Calculated properties

Compound & Method & Remark & Average Bader charge on In atoms [e] & Average Bader charge on La atoms [e] & Average Bader charge on O atoms [e] \\
\hline
amorphous In-La oxide (In:La = 5:1) & r²SCAN & a learned potential made the glass; not checked against measurements & 1.91 & 2.17 & -1.30 \\